Q: What does rMS-RPBEl give for NbPd₂ [Immm, #71] (+2.4% equibiaxial strain in (001))?
A: The D(E) averaged from about 0.2 eV below to about 0.2 eV above E_F is 0.648 states/eV per atom and the Fermi velocity averaged over the Fermi surface is 5.164 10⁵ m/s.

Task: estimate the DFT-r2SCAN result for MnWN₂ [P6₃/mmc, #194] (remark: doubtful).
Answer: bulk modulus K 267 GPa

Q: What does r²SCAN+SOC give for Cr2AuSe4 [Fd-3m] (spins parallel)?
A: The magnetization M is 0.78 μ_B/atom.

Q: What does SevenNet-l3i5 (machine-learned potential) give for ordered Sn₀.₂Ge₀.₈O [C2/m, #12] (remark: doubtful: it relaxed to a cell whose proportions differ from the given one's by over 8%)?
A: The bulk modulus K is 38 GPa.

Task: estimate the DFT-HSE06 result for ZnInPTe [R3m, #160].
Answer: volume 27.2 Å3/atom

Q: What does SG4 give for Rb₂AsGeH [P2₁/m, #11]?
A: The volume is 27.8 Å3/atom.

Task: estimate the DFT-PBEsol result for Cs2AgBiBr6 [Fm-3m].
Answer: direction-averaged optical dielectric constant 5.475, long-wavelength refractive index n_∞ averaged over polarisation directions 2.340 and birefringence (n_e − n_o) 0.000

Q: What does DFT-r2SCAN give for HfRuGe [Pnma] (+1% biaxial strain in the (100) plane)?
A: The D(E) averaged from about 0.4 eV below to about 0.4 eV above E_F is 0.334 states/eV per atom, the strain energy is 3.804 meV atom⁻¹ and the mean in-plane stress σ_∥ (positive = tensile) is 3.758 GPa.

Task: estimate the PBEsol+D3 result for beta-acetonitrile (C2H3N) [Cmc21] (at 1 GPa).
Answer: average electron effective mass 1.26 m₀

Task: estimate the DFT-r2SCAN result for W2Si3Ge [Amm2] (-2.4% uniaxial strain along [100]).
Answer: D(E) averaged from about 0.2 eV below to about 0.2 eV above E_F 0.087 states/eV per atom, strain energy 12.18 meV atom⁻¹ and uniaxial normal stress (compression negative) -11.77 GPa

Q: What does PET-MAD-S 1.6 (machine-learned potential) give for In₂AlAs₃ [I4/mmm, #139]?
A: The bulk modulus K is 70 GPa.

Task: estimate the DFT-r2SCAN result for ordered Sn₀.₅Ge₀.₅C₂ [P-3m1, #164].
Answer: volume 10.9 Å3/atom